* a parallel bilayer of MoSe2 on WSe2 in AbA BcB stacking, sites lettered from the bottom, anions in capitals, strained to a common lattice, in an applied vertical field D/ε0, positive upward, atoms held fixed: LDA (remark: not checked against measurements) out-of-plane electronic polarizability per area over ε0 (slope of the potential step against the field) 11.24 Å
* α-In2Se3-type monolayer of In2Se3 in its polar form, the polar form is taken with its fourfold metal below and sixfold above, in an applied vertical field D/ε0, positive upward, atoms held fixed: LDA (remark: not checked against measurements) out-of-plane electronic polarizability per area over ε0 (slope of the potential step against the field) 8.48 Å
* AbC/AcB structure of antiparallel (AP) bilayer HfS$_{2}$, sites lettered from the bottom, anions in capitals, in an applied vertical field D/ε0, positive upward, atoms held fixed: LDA (remark: not checked against measurements) out-of-plane electronic polarizability per area over ε0 (slope of the potential step against the field) 9.54 Å
* a parallel bilayer of WS2 in AbA BcB stacking, sites lettered from the bottom, anions in capitals, in an applied vertical field D/ε0, positive upward, atoms held fixed: HSE06 on r2SCAN+rVV10 geometries (remark: not checked against measurements) out-of-plane electronic polarizability per area over ε0 (slope of the potential step against the field) 10.07 Å
* a bilayer of MoSSe (Se-Mo-S from the bottom) on MoSSe (S-Mo-Se from the bottom) in AbA BcB stacking, sites lettered from the bottom, anions in capitals, in an applied vertical field D/ε0, positive upward, atoms held fixed: rev-vdW-DF2 (remark: not checked against measurements) out-of-plane electronic polarizability per area over ε0 (slope of the potential step against the field) 10.89 Å
* 3R-like MoSi$_{2}$N$_{4}$ homobilayer with the stacking sequence AbBcBbA BcCaCcB, sites lettered from the bottom, anions in capitals, in an applied vertical field D/ε0, positive upward, atoms held fixed: rev-vdW-DF2 (remark: not checked against measurements) out-of-plane electronic polarizability per area over ε0 (slope of the potential step against the field) 15.67 Å
* 3L WSe$_{2}$ (AbA/BcB/AbA), sites lettered from the bottom, anions in capitals, in an applied vertical field D/ε0, positive upward, atoms held fixed: LDA (remark: not checked against measurements) out-of-plane electronic polarizability per area over ε0 (slope of the potential step against the field) 16.86 Å